Simulation summary

1. (0001)-oriented dhcp Co surface (space group P6₃/mmc), 4.0 Å film: MEAM (force field) surface energy per unit area 2.07 J m⁻²; vs lab value: Co (Fm-3m): mean surface energy 2.282 J/m² (high temperature, near melting point)